We ran r2SCAN with hybrid band edges on the 4H-SiC/Al$_{2}$Mg$_{2}$O$_{5}$ interface (remark: a learned potential made the glass) and found that its hole barrier is 2.863 eV. We ran r2SCAN with HSE06 band edges on the HfO$_{2}$/crystalline W$_{3}$HfC$_{4}$ interface, with 2 O/nm² at the interface (remark: a learned potential made the glass; doubtful) and found that its hole barrier is 3.055 eV. We ran r²SCAN on a Zr$_{3}$In/4H-SiC (000$\bar{1}$) Schottky junction and found that its interface energy is 0.38 J/m². When P-3m1 HfS2(0001) on Fm-3m GeTe(111) is calculated with r2SCAN+rVV10, the work of separation is 0.26 J/m², the shortest distance across is 2.94 Å and the interface dipole is 0.52 eV. We ran r2SCAN+rVV10 on P63/mcm Hf5Ge3(10-10) on I41/amd HfSiO4(101) and found that its shortest distance across is 2.24 Å and its interface dipole is 1.84 eV. When amorphous Ta0.8La0.2O2.3 on 4H-SiC is calculated with r²SCAN (remark: a learned potential made the glass), the insulator density is 6.934 g/cm³ and the insulator's optical permittivity is 3.995. When a Ni$_{2}$P/diamond (111) Schottky junction is calculated with r2SCAN with HSE06 band edges (remark: this method failed its lab check), the electron barrier is 4.42 eV and the hole barrier is 0.88 eV. When cubic CdS (100) covered by AlInAs$_{2}$ (001) [zincblende (100)], lattice match 2 is calculated with r2SCAN+rVV10 (remark: not checked against measurements), the valence offset (film less substrate) is 0.88 eV and the conduction offset (film less substrate) is 0.49 eV. We ran r2SCAN+rVV10 on Cmcm TaB(010) on R3m BaTiO3(11-20) (remark: this method failed a lab check: work of separation) and found that its work of separation is 2.74 J/m². We ran r2SCAN with hybrid band edges on the 4H-SiC/La$_{0.7}$Lu$_{0.3}$O$_{1.09}$N$_{0.27}$ interface (remark: a learned potential made the glass) and found that its hole barrier is 0.497 eV. When Pa-3 CuS2(110) on P42/mnm SnO2(100) is calculated with r2SCAN+rVV10 with HSE06 band edges (remark: this method failed a lab check: a barrier's change between two metals on one substrate), the electron barrier is -0.13 eV and the hole barrier is 2.98 eV. When a MoSi$_{2}$ (001)/BaWO$_{4}$ (001) stack is calculated with r2SCAN+rVV10 (remark: this method failed a lab check: work of separation), the work of separation is 0.95 J/m². When an YIr/AlP (001) Schottky junction is calculated with r²SCAN, the interface energy is -0.20 J/m². When a TiNi$_{2}$Ga/SiGe (001) Schottky junction is calculated with r2SCAN with HSE06 band edges (remark: this method failed its lab check), the electron barrier is 0.48 eV and the hole barrier is 0.56 eV. We ran r²SCAN on a Ti$_{3}$SiC$_{2}$/AlGaN$_{2}$ (10$\bar{1}$0) Schottky junction and found that its interface energy is -1.13 J/m². We ran r²SCAN on substitutional Be on the Al or Ga site at the AlN/GaN(0001) heterointerface (2.85×10¹⁴ per cm²) and found that its segregation energy (from the interior of GaN) is -0.04 eV, its segregation energy (from the interior of AlN) is -0.43 eV and its partition energy (inside AlN less inside GaN) is 0.39 eV. We ran r2SCAN+rVV10 with HSE06 band edges on the Tm (0001)/RbHoO$_{2}$ (0001) interface (remark: this method failed a lab check: a barrier's change between two metals on one substrate; 4f levels left out) and found that its electron barrier is 4.38 eV and its hole barrier is 0.69 eV. When Ni as an interstitial at the interface of SiO2 on Si(001), abrupt model (0.42×10¹⁴ per cm²) is calculated with r²SCAN (remark: an idealized interface; this method failed its lab check), the segregation energy (from the interior of Si) is -0.08 eV and the potential step from the dopant (rise of SiO2's bands against Si's) is -0.01 eV. When a Cr$_{3}$Si/SiGe (001) Schottky junction is calculated with r2SCAN with HSE06 band edges, the electron barrier is 0.71 eV and the hole barrier is 0.32 eV. When the interface of β-Ga$_{2}$O$_{3}$ with β-AlGaO$_{3}$, (001) orientation, at the in-plane lattice constant of β-Al$_{0.25}$Ga$_{1.75}$O$_{3}$ is calculated with a dielectric-dependent hybrid + SOC, the electron barrier from the first layer into the second is 0.874 eV, the theoretical first layer's gap is 5.102 eV and the theoretical second layer's gap is 6.114 eV. When Pnma Sb2Se3(100) on P21/c XeF4(10-2) is calculated with r2SCAN+rVV10 with HSE06 band edges, the valence offset (film less substrate) is 1.83 eV and the conduction offset (film less substrate) is -1.48 eV. We ran r2SCAN+rVV10 with HSE06 band edges on rhombohedral Ga$_{2}$O$_{3}$ (01$\bar{1}$2) covered by Ar (100) and found that its valence offset (film less substrate) is -3.09 eV and its conduction offset (film less substrate) is 2.68 eV. When the Ge/Ti$_{0.3}$Zr$_{0.7}$O$_{2}$ interface is calculated with r2SCAN with hybrid band edges (remark: a learned potential made the glass; this method failed its lab check), the electron barrier is 1.775 eV and the hole barrier is 2.583 eV. When the interface of β-Ga$_{2}$O$_{3}$ with β-Al$_{1.25}$In$_{0.25}$Ga$_{0.5}$O$_{3}$, ($\bar{2}$01) orientation, at the in-plane lattice constant of β-Ga$_{2}$O$_{3}$ is calculated with a dielectric-dependent hybrid + SOC, the electron barrier from the first layer into the second is 0.778 eV, the theoretical first layer's gap is 5.050 eV and the theoretical second layer's gap is 5.958 eV.